a shorted capacitor of tetragonal (P4mm) BaTiO3 (001) between Al(001) electrodes, 17 cation planes thick, ending in BaO, fcc Al strained to fit the film, abrupt single-domain model, planes counted from the interface that the polarization points away from by r²SCAN+rVV10 (remark: not checked against measurements; an electrode reconstructed) -> out-of-plane polar offset Δz(cation–anion) at cation plane 7 0.09 Å, out-of-plane polar offset Δz(cation–anion) at cation plane 8 0.08 Å, out-of-plane polar offset Δz(cation–anion) at cation plane 9 0.04 Å, out-of-plane polar offset Δz(cation–anion) at cation plane 10 0.01 Å, out-of-plane polar offset Δz(cation–anion) at cation plane 11 -0.03 Å, out-of-plane polar offset Δz(cation–anion) at cation plane 12 -0.08 Å
short-circuited NbN(111)/Zn<sub>0.67</sub>Mg<sub>0.33</sub>O(0001)/NbN(111) capacitor with a wurtzite film and Nb-terminated electrodes, 8 cation planes thick, ordered alloy with zigzag chains of the rarer cation, rock-salt NbN strained to fit the film, single domain, planes counted from the interface that the polarization points away from by r²SCAN+rVV10 (remark: not checked against measurements; an interface reacted) -> out-of-plane polar offset Δz(cation–anion) at cation plane 7 0.60 Å, out-of-plane polar offset Δz(cation–anion) at cation plane 8 -0.24 Å
tetragonal BaTiO<sub>3</sub>(001) thin film (space group P4mm) with iridium (001) top and bottom electrodes shorted together, 16 cation planes thick, ending in TiO2 below and BaO above, fcc Ir strained to fit the film, abrupt single-domain model, polarized away from the top interface, planes counted from the interface that the polarization points away from by r²SCAN+rVV10 (remark: not checked against measurements) -> out-of-plane polar offset Δz(cation–anion) at cation plane 7 0.11 Å, out-of-plane polar offset Δz(cation–anion) at cation plane 8 0.13 Å, out-of-plane polar offset Δz(cation–anion) at cation plane 9 0.10 Å, out-of-plane polar offset Δz(cation–anion) at cation plane 10 0.12 Å, out-of-plane polar offset Δz(cation–anion) at cation plane 11 0.09 Å, out-of-plane polar offset Δz(cation–anion) at cation plane 12 0.11 Å
a shorted capacitor of wurtzite AlN (0001) between IrAl(110) electrodes, 8 cation planes thick, CsCl-type IrAl strained to fit the film, abrupt single-domain model, polarized from bottom to top, with one N moved from the film's outermost layer into the electrode at the bottom interface, one per 83 Å², neutral cell, planes counted from the interface that the polarization points away from by r²SCAN+rVV10 (remark: not checked against measurements; the electrode is strained by up to 5.8%; an electrode reconstructed) -> out-of-plane polar offset Δz(cation–anion) at cation plane 7 0.59 Å, out-of-plane polar offset Δz(cation–anion) at cation plane 8 0.62 Å
(0001)-oriented wurtzite Al<sub>0.67</sub>Sc<sub>0.33</sub>N between shorted (111)-oriented platinum electrodes, 10 cation layers thick, ordered alloy with zigzag minority-cation chains, fcc Pt strained to match the film, abrupt interfaces, single domain, layers numbered from the interface the polarization points away from by r²SCAN+rVV10 (remark: not checked against measurements) -> out-of-plane polar offset Δz(cation–anion) at cation plane 7 0.51 Å, out-of-plane polar offset Δz(cation–anion) at cation plane 8 0.51 Å, out-of-plane polar offset Δz(cation–anion) at cation plane 9 0.51 Å, out-of-plane polar offset Δz(cation–anion) at cation plane 10 0.56 Å
short-circuited IrAl(001)/Al<sub>0.67</sub>Sc<sub>0.33</sub>N(0001)/IrAl(001) capacitor with a wurtzite film and Al-terminated electrodes, 8 cation planes thick, ordered alloy with zigzag chains of the rarer cation, CsCl-type IrAl strained to fit the film, abrupt single-domain model, planes counted from the interface that the polarization points away from by r²SCAN+rVV10 (remark: not checked against measurements; the electrode is strained by up to 5.7%) -> out-of-plane polar offset Δz(cation–anion) at cation plane 7 0.53 Å, out-of-plane polar offset Δz(cation–anion) at cation plane 8 0.57 Å
wurtzite AlN(0001) sandwiched between short-circuited N-terminated MoN(0001) electrodes, monodomain film of 8 cation layers, abrupt interfaces, MoN in the NiAs structure strained to match it, layer 1 at the tail of the polarization vector by r²SCAN+rVV10 (remark: not checked against measurements; an electrode reconstructed) -> out-of-plane polar offset Δz(cation–anion) at cation plane 7 0.60 Å, out-of-plane polar offset Δz(cation–anion) at cation plane 8 0.63 Å
a shorted capacitor of wurtzite AlN (0001) between WSi2(110) electrodes, 8 cation planes thick, tetragonal WSi2 strained to fit the film, abrupt single-domain model, planes counted from the interface that the polarization points away from by r²SCAN+rVV10 (remark: not checked against measurements; an electrode reconstructed) -> out-of-plane polar offset Δz(cation–anion) at cation plane 7 0.59 Å, out-of-plane polar offset Δz(cation–anion) at cation plane 8 0.62 Å
a shorted capacitor of wurtzite Al0.67Sc0.33N (0001) between Al(111) electrodes, 8 cation planes thick, ordered alloy with zigzag chains of the rarer cation, fcc Al strained to fit the film, abrupt single-domain model, with 2/3 N added for each outermost cation at its top interface, polarized away from the top interface, planes counted from the interface that the polarization points away from by r²SCAN+rVV10 (remark: not checked against measurements; an electrode reconstructed) -> out-of-plane polar offset Δz(cation–anion) at cation plane 7 0.50 Å, out-of-plane polar offset Δz(cation–anion) at cation plane 8 0.54 Å
short-circuited NiAl(001)/AlN(0001)/NiAl(001) capacitor with a wurtzite film and Ni-terminated electrodes, monodomain film of 8 cation layers, abrupt interfaces, NiAl in the CsCl structure strained to match it, layer 1 at the tail of the polarization vector by r²SCAN+rVV10 (remark: not checked against measurements; the electrode is strained by up to 6.0%) -> out-of-plane polar offset Δz(cation–anion) at cation plane 7 0.58 Å, out-of-plane polar offset Δz(cation–anion) at cation plane 8 0.63 Å
a shorted capacitor of wurtzite GaN (0001) between Ag(111) electrodes, 8 cation planes thick, fcc Ag strained to fit the film, abrupt single-domain model, planes counted from the interface that the polarization points away from by r²SCAN+rVV10 (remark: not checked against measurements) -> out-of-plane polar offset Δz(cation–anion) at cation plane 7 0.63 Å, out-of-plane polar offset Δz(cation–anion) at cation plane 8 0.67 Å
short-circuited NiSi<sub>2</sub>(001)/AlN(0001)/NiSi<sub>2</sub>(001) capacitor with a wurtzite film and Ni-terminated electrodes, 8 cation planes thick, fluorite-type NiSi2 strained to fit the film, abrupt single-domain model, planes counted from the interface that the polarization points away from by r²SCAN+rVV10 (remark: not checked against measurements; an electrode reconstructed) -> out-of-plane polar offset Δz(cation–anion) at cation plane 7 0.58 Å, out-of-plane polar offset Δz(cation–anion) at cation plane 8 0.61 Å
a shorted capacitor of tetragonal (P4mm) PbTiO3 (001) between Pt(001) electrodes, 13 cation planes thick, ending in TiO2, fcc Pt strained to fit the film, abrupt single-domain model, planes counted from the interface that the polarization points away from by r²SCAN+rVV10 (remark: not checked against measurements) -> out-of-plane polar offset Δz(cation–anion) at cation plane 7 0.31 Å, out-of-plane polar offset Δz(cation–anion) at cation plane 8 0.41 Å, out-of-plane polar offset Δz(cation–anion) at cation plane 9 0.31 Å, out-of-plane polar offset Δz(cation–anion) at cation plane 10 0.41 Å, out-of-plane polar offset Δz(cation–anion) at cation plane 11 0.31 Å, out-of-plane polar offset Δz(cation–anion) at cation plane 12 0.36 Å
(0001)-oriented wurtzite AlN between shorted (111)-oriented copper electrodes, 8 cation layers, mismatch taken up by straining the fcc Cu, abrupt interfaces, no domain walls, layers counted from the electrode the polarization points away from by r²SCAN+rVV10 (remark: not checked against measurements) -> out-of-plane polar offset Δz(cation–anion) at cation plane 7 0.58 Å, out-of-plane polar offset Δz(cation–anion) at cation plane 8 0.62 Å
(0001)-oriented wurtzite AlN between shorted (110)-oriented molybdenum electrodes, 8 cation planes thick, bcc Mo strained to fit the film, abrupt single-domain model, polarized from bottom to top, with one N moved from the film's outermost layer into the electrode at the top interface, one per 42 Å², neutral cell, planes counted from the interface that the polarization points away from by r²SCAN+rVV10 (remark: not checked against measurements) -> out-of-plane polar offset Δz(cation–anion) at cation plane 7 0.58 Å
capacitor stack at 0 V (film: wurtzite AlN (0001), both electrodes: Ru (0001)), 10 cation planes thick, hcp Ru strained to fit the film, abrupt single-domain model, planes counted from the interface that the polarization points away from by r²SCAN+rVV10 (remark: not checked against measurements) -> out-of-plane polar offset Δz(cation–anion) at cation plane 7 0.59 Å, out-of-plane polar offset Δz(cation–anion) at cation plane 8 0.59 Å, out-of-plane polar offset Δz(cation–anion) at cation plane 9 0.59 Å, out-of-plane polar offset Δz(cation–anion) at cation plane 10 0.63 Å
short-circuited TaC(111)/Al<sub>0.75</sub>Sc<sub>0.25</sub>N(0001)/TaC(111) capacitor with a wurtzite film and Ta-terminated electrodes, film thickness: 8 cation planes, alloy order: zigzag minority-cation chains, electrodes: rock-salt TaC strained to the film, interfaces: abrupt, single domain, plane order: tail to head of P by r²SCAN+rVV10 (remark: not checked against measurements) -> out-of-plane polar offset Δz(cation–anion) at cation plane 7 0.53 Å, out-of-plane polar offset Δz(cation–anion) at cation plane 8 0.51 Å
short-circuited TiN(111)/Al<sub>0.67</sub>Sc<sub>0.33</sub>N(0001)/TiN(111) capacitor with a wurtzite film and Ti-terminated electrodes, 8 cation planes thick, ordered alloy with zigzag chains of the rarer cation, rock-salt TiN strained to fit the film, abrupt single-domain model, with 1/3 N removed for each outermost cation at its top interface, polarized toward the top interface, planes counted from the interface that the polarization points away from by r²SCAN+rVV10 (remark: not checked against measurements; the electrode is strained by up to 5.6%) -> out-of-plane polar offset Δz(cation–anion) at cation plane 7 0.50 Å
tetragonal (P4mm) PbTiO<sub>3</sub>(001) sandwiched between SrO-terminated SrRuO<sub>3</sub>(001) electrodes under short-circuit conditions, 17 cation planes thick, ending in TiO2, cubic perovskite SrRuO3 strained to fit the film, abrupt single-domain model, with Al in place of all the outermost cations at its top interface, polarized toward the top interface, planes counted from the interface that the polarization points away from by r²SCAN+rVV10 (remark: not checked against measurements) -> out-of-plane polar offset Δz(cation–anion) at cation plane 7 0.29 Å, out-of-plane polar offset Δz(cation–anion) at cation plane 8 0.37 Å, out-of-plane polar offset Δz(cation–anion) at cation plane 9 0.29 Å, out-of-plane polar offset Δz(cation–anion) at cation plane 10 0.37 Å, out-of-plane polar offset Δz(cation–anion) at cation plane 11 0.29 Å, out-of-plane polar offset Δz(cation–anion) at cation plane 12 0.37 Å
zero-bias MIM junction of FE Hf<sub>0.5</sub>Zr<sub>0.5</sub>O<sub>2</sub>(111) (Pca2_1) with Ru(0001) on both sides, 10 cation planes thick, ordered alloy, hcp Ru strained to fit the film, abrupt single-domain model, polarization counted from cubic fluorite, planes counted from the interface that the polarization points away from by r²SCAN+rVV10 (remark: not checked against measurements) -> out-of-plane polar offset Δz(cation–anion) at cation plane 7 0.18 Å, out-of-plane polar offset Δz(cation–anion) at cation plane 8 0.18 Å, out-of-plane polar offset Δz(cation–anion) at cation plane 9 0.17 Å, out-of-plane polar offset Δz(cation–anion) at cation plane 10 0.22 Å
short-circuited metal-insulator-metal stack of hexagonal wurtzite AlN(0001) with SrO-terminated SrMoO<sub>3</sub>(001) on both sides, 8 cation planes thick, cubic perovskite SrMoO3 strained to fit the film, single domain, planes counted from the interface that the polarization points away from by r²SCAN+rVV10 (remark: not checked against measurements; an electrode reconstructed; an interface reacted) -> out-of-plane polar offset Δz(cation–anion) at cation plane 7 0.53 Å, out-of-plane polar offset Δz(cation–anion) at cation plane 8 0.48 Å
short-circuited TiC(111)/AlN(0001)/TiC(111) capacitor with a wurtzite film and C-terminated electrodes, abrupt monodomain MFM stack, film of 8 cation layers, rs-TiC strained to its lattice, layers numbered from tail to head of P by r²SCAN+rVV10 (remark: not checked against measurements) -> out-of-plane polar offset Δz(cation–anion) at cation plane 7 0.63 Å, out-of-plane polar offset Δz(cation–anion) at cation plane 8 0.63 Å